Calculated properties

- triclinic Ti3GeN4O2 (P1): r2SCAN+D3(BJ) (remark: doubtful: it includes the strain energy of another functional's geometry) ΔH_mix relative to Ge2N2O (Cmc21) and Ti2N2O (Cmc21) 30.67 meV atom⁻¹